Calculated properties

With HSE06 hybrid DFT, we obtain for Te incorporated on the Sb sublattice (Te(Sb)) in monoclinic ScSbSe3 [P2_1/m] a transition level ε(1+/1-) measured from the VBM of 0.34 eV and a transition level ε(1+/1-) measured down from the CBM of 0.79 eV.